{"formula": "tetragonal (P42/nmc) HfO2 co-doped with Gd on 12.5% and Ti on 6.25% of the cation sites, with compensating vacancies on 3.12% of the O sites", "case": "stress-free, one quasi-random Hf26Gd4Ti2O62 cell", "xc": "r²SCAN+rVV10", "remark": "the tetragonal cell is distorted, and is tetragonal only on average; nearer to cubic than to tetragonal", "average Bader charge of Gd [e]": 2.22, "average Bader charge of Hf [e]": 2.73, "average Bader charge of Ti [e]": 2.33, "average Bader charge of O [e]": -1.36}
{"formula": "Hf0.5Zr0.5O2 in the monoclinic P21/c phase with cation-site fractions of 6.25% Gd and 6.25% Sc and a compensating O-site vacancy fraction of 3.12%", "case": "stress-free, one quasi-random Hf14Zr14Gd2Sc2O62 cell", "xc": "r²SCAN+rVV10", "average Bader charge of Gd [e]": 2.20, "average Bader charge of Hf [e]": 2.71, "average Bader charge of Zr [e]": 2.67, "average Bader charge of Sc [e]": 2.12, "average Bader charge of O [e]": -1.36}
{"formula": "tetragonal (P42/nmc) Hf0.5Zr0.5O2 with Gd on 12.5% of the cation sites, Ge on 6.25% of the cation sites and compensating vacancies on 3.12% of the O sites", "case": "stress-free, one quasi-random Hf13Zr13Gd4Ge2O62 cell", "xc": "r²SCAN+rVV10", "average Bader charge of Gd [e]": 2.21, "average Bader charge of Hf [e]": 2.73, "average Bader charge of Zr [e]": 2.69, "average Bader charge of Ge [e]": 2.49, "average Bader charge of O [e]": -1.36}
{"formula": "P42/nmc tetragonal ZrO2, Gd on 12.5% of cation sites, compensating O vacancies on 3.12% of O sites", "case": "clamped to the polar phase's (001) plane at 0% biaxial strain, in its own lowest orientation, one quasi-random Zr28Gd4O62 cell", "xc": "r²SCAN+rVV10", "remark": "the tetragonal cell is distorted, and is tetragonal only on average", "average Bader charge of Gd [e]": 2.22, "average Bader charge of Zr [e]": 2.69, "average Bader charge of O [e]": -1.36}
{"formula": "ZrO2 in the monoclinic P21/c phase with cation-site fractions of 6.25% Gd and 3.12% Ti and a compensating O-site vacancy fraction of 1.56%", "case": "stress-free, one quasi-random Zr29Gd2TiO63 cell", "xc": "r²SCAN+rVV10", "average Bader charge of Gd [e]": 2.20, "average Bader charge of Zr [e]": 2.68, "average Bader charge of Ti [e]": 2.31, "average Bader charge of O [e]": -1.34}
{"formula": "Gd-doped antipolar orthorhombic Pbca Hf0.5Zr0.5O2 with 6.25% Gd on the cation sites and 1.56% charge-compensating O vacancies on the O sites", "case": "clamped to the polar phase's (111) plane at +2% biaxial strain, in its own lowest orientation, one quasi-random Hf15Zr15Gd2O63 cell", "xc": "r²SCAN+rVV10", "average Bader charge of Gd [e]": 2.21, "average Bader charge of Hf [e]": 2.73, "average Bader charge of Zr [e]": 2.69, "average Bader charge of O [e]": -1.36}
{"formula": "gadolinium- and germanium-doped Pca2_1 HfO2 with the two dopants on 12.5% and 6.25% of the cation sites respectively and 3.12% of the O sites vacant for charge compensation", "case": "stress-free, one quasi-random Hf26Gd4Ge2O62 cell", "xc": "r²SCAN+rVV10", "average Bader charge of Gd [e]": 2.21, "average Bader charge of Hf [e]": 2.72, "average Bader charge of Ge [e]": 2.48, "average Bader charge of O [e]": -1.36}
{"formula": "vacancy-compensated antipolar Pbca-ZrO2 (6.25 cation% Gd, 3.12 cation% Ge, 1.56% of O sites vacant)", "case": "stress-free, one quasi-random Zr29Gd2GeO63 cell", "xc": "r²SCAN+rVV10", "average Bader charge of Gd [e]": 2.21, "average Bader charge of Zr [e]": 2.68, "average Bader charge of Ge [e]": 2.52, "average Bader charge of O [e]": -1.34}